Task: estimate the HSE06@PBE result for the (10-10) surface of 6H-ZnS [P63mc] (10.9 Å film).
Answer: calculated Eg^dir 2.145 eV
In the lab, bulk ZnS (6H, P63mc) shows a band gap of 3.84 eV.

Q: What does WC give for FeCo [Cmme, No. 67]?
A: The net magnetic moment μ is 2.14 μB/atom.
When FeCo (ordered CsCl type, Pm-3m) is measured, the saturation moment per atom is 2.5 μB (298 K, atomically ordered, approximate value).